First-principles data

compound  space group  case  method  computed electronic band gap [eV]
SrO2  Cmcm  +2.25% uniaxial strain along [001]  HSEsol  4.34